First-principles data

ordered Sn₀.₂₅Ge₀.₇₅S₂ (C2) / WC (remark: doubtful: it includes the strain energy of another functional's geometry) / energy relative to the composition-weighted average of GeS₂ and SnS₂ in their I-42d forms: -0.656 meV/atom